{"formula": "Ni5Au3In4", "sg": "P3m1", "xc": "DFT (r2SCAN)", "DOS within ~0.4 eV of EF [states/eV per atom]": 0.581}
{"formula": "Pb3CdSe4", "sg": "I4/mmm", "xc": "DFT (r2SCAN)", "remark": "doubtful: the gap is so narrow that the bands may be inverted", "CBM effective mass [mₑ]": 0.26}